Simulation summary

crystal & case & method & remark & result \\
\hline
Ge$_2$S$_5$Sc$_2$ & Cl at the S position (Cl$_{S}$) (next to 3 Sc) in a sheet, 1 in 20 & DFT-PBEsol & doubtful: the moment doesn't fit the electron count, so bands are partly filled on this k-mesh & net spin magnetic moment per cell 0.555 Bohr magnetons; largest atomic spin magnetic moment 0.084 Bohr magnetons \\
gold & (111) thin film, about 13 Å thick, with W for the outermost Au & DFT (r2SCAN) & doubtful & density of states N(E) averaged over approximately E$_F$ ± 0.2 eV 0.594 states/eV per atom \\